Task: estimate the DFT (LDA) result for Hf$_{0.5}$Zr$_{0.5}$O$_{2}$:Fe (Pca2₁, 6.25% cation-site substitution, 1.56% of O sites vacant for charge balance) (zero stress, one Hf$_{15}$Zr$_{15}$Fe$_{2}$O$_{63}$ special quasirandom structure (SQS)).
Answer: direction-averaged clamped-strain static permittivity 24.6, ε$_{aa}$(0) at fixed strain, a being the long axis 20.7, static dielectric constant along b at fixed strain 25.7 and static dielectric tensor component ε$_{33}$ at fixed strain, with 3 along the polar axis c 27.4

Task: estimate the DFT-r2SCAN result for ZrO$_{2}$:Be (Pca2₁, 3.12% cation-site substitution, 1.56% of O sites vacant for charge balance) ((001) thin film under -2% biaxial strain, one quasirandom Zr$_{31}$BeO$_{63}$ supercell) (remark: not checked against measurements).
Answer: direction-averaged clamped-strain static permittivity 26.1, ε$_{zz}$^S (static, z along the film normal) 32.0, mean optical dielectric constant 4.96, ε$_{aa}$(0) at fixed strain, a being the long axis 20.9, static dielectric constant along b at fixed strain 25.5 and static dielectric tensor component ε$_{33}$ at fixed strain, with 3 along the polar axis c 32.0